Calculated properties

## fluorite CaF2, Re substituting for Ca
r²SCAN results
d_NN(Re–F) at q = +4: 1.94 Å
Re displacement from the ideal lattice site, charge state +4: 0.04 Å
d_NN(Re–F) at q = +3: 2.02 Å
Re displacement from the ideal lattice site, charge state +3: 0.00 Å
d_NN(Re–F) at q = +2: 2.09 Å
Re displacement from the ideal lattice site, charge state +2: 0.00 Å